Computed values

crystal  space group  theory  result
ThLaSe2  No. 166  r2SCAN+rVV10  nearest neighbours (Th–Se) 2.98 Å; nearest neighbours (La–Se) 3.02 Å
TlAtO3  No. 160  r²SCAN  nearest neighbours (At–O) 1.96 Å; nearest neighbours (Tl–O) 2.99 Å
Al2MgBr8  No. 15  r2SCAN+rVV10  nearest neighbours (Al–Br) 2.26 Å; nearest neighbours (Mg–Br) 2.66 Å
C15H13NO5S  No. 2  r2SCAN+rVV10  nearest neighbours (C–H) 1.08 Å; nearest neighbours (C–O) 1.23 Å; nearest neighbours (O–N) 1.23 Å; nearest neighbours (C–C) 1.37 Å; nearest neighbours (O–S) 1.49 Å
PdRhCa2N  No. 123  r²SCAN  nearest neighbours (Rh–N) 1.87 Å; nearest neighbours (Ca–N) 2.48 Å; nearest neighbours (Ca–Pd) 3.11 Å
Ca6EuO17P4  No. 166  r²SCAN  nearest neighbours (P–O) 1.53 Å; nearest neighbours (Ca–O) 2.35 Å; nearest neighbours (Eu–O) 2.78 Å
AgAuZn  P-6m2  r²SCAN  nearest neighbours (Au–Zn) 2.57 Å; nearest neighbours (Ag–Ag) 2.89 Å
manganese(III) oxychloride  No. 11  r2SCAN+U+rVV10  nearest neighbours (Mn–O) 1.92 Å; nearest neighbours (Mn–Cl) 2.26 Å
CuCoTi  No. 107  r²SCAN  nearest neighbours (Ti–Co) 2.51 Å; nearest neighbours (Co–Cu) 2.55 Å
RuAg3F8  No. 21  r²SCAN  nearest neighbours (Ru–F) 1.90 Å; nearest neighbours (Ag–F) 2.11 Å
lead(II) titanate  No. 13  r²SCAN  nearest neighbours (Ti–O) 1.79 Å; nearest neighbours (Pb–O) 2.25 Å
AlCo3Y3  No. 63  r²SCAN  nearest neighbours (Co–Co) 2.31 Å; nearest neighbours (Co–Al) 2.48 Å; nearest neighbours (Y–Co) 2.81 Å
CsRbPbS2  C2/m  r2SCAN+rVV10  nearest neighbours (Pb–S) 2.56 Å; nearest neighbours (Rb–S) 3.18 Å; nearest neighbours (Cs–S) 3.37 Å
CrAl10  Fd-3m  r²SCAN  nearest neighbours (Cr–Al) 2.53 Å; nearest neighbours (Al–Al) 2.65 Å
Ba4Ag3Al  Pmm2  r²SCAN  nearest neighbours (Ag–Al) 2.79 Å; nearest neighbours (Ag–Ag) 2.92 Å; nearest neighbours (Ba–Ag) 3.38 Å; nearest neighbours (Ba–Al) 3.45 Å
SnAl2Ba3Ge  No. 44  r²SCAN  nearest neighbours (Al–Al) 2.57 Å; nearest neighbours (Al–Ge) 2.64 Å; nearest neighbours (Al–Sn) 2.73 Å; nearest neighbours (Ba–Al) 3.50 Å; nearest neighbours (Ba–Sn) 3.59 Å
BiSr2CsO5  No. 71  r²SCAN  nearest neighbours (Bi–O) 2.10 Å; nearest neighbours (Sr–O) 2.44 Å; nearest neighbours (Cs–O) 3.23 Å
Zn2AgLa5  No. 72  r²SCAN  nearest neighbours (Zn–Zn) 2.52 Å; nearest neighbours (La–Zn) 3.06 Å; nearest neighbours (La–Ag) 3.21 Å
SnCu2Ba2  No. 15  r²SCAN  nearest neighbours (Cu–Cu) 2.54 Å; nearest neighbours (Cu–Sn) 2.84 Å; nearest neighbours (Ba–Cu) 3.29 Å
zirconium disilicide  No. 65  r²SCAN  nearest neighbours (Si–Si) 2.39 Å; nearest neighbours (Zr–Si) 2.71 Å
C12H12ClN3O5  No. 2  r2SCAN+rVV10  nearest neighbours (H–N) 1.03 Å; nearest neighbours (C–H) 1.08 Å; nearest neighbours (C–O) 1.21 Å; nearest neighbours (O–N) 1.23 Å; nearest neighbours (N–N) 1.30 Å; nearest neighbours (C–N) 1.31 Å
Ca4AgAu2  Cm  r²SCAN  nearest neighbours (Ag–Au) 2.89 Å; nearest neighbours (Au–Au) 2.95 Å; nearest neighbours (Ca–Au) 3.02 Å; nearest neighbours (Ca–Ag) 3.10 Å
C12H11FeNO5S  No. 2  r2SCAN+rVV10  nearest neighbours (H–O) 0.98 Å; nearest neighbours (H–C) 1.08 Å; nearest neighbours (C–O) 1.15 Å; nearest neighbours (N–C) 1.34 Å; nearest neighbours (C–S) 1.75 Å; nearest neighbours (Fe–C) 1.75 Å
Ir4RuCr3  No. 51  r²SCAN  nearest neighbours (Cr–Ir) 2.66 Å; nearest neighbours (Cr–Ru) 2.66 Å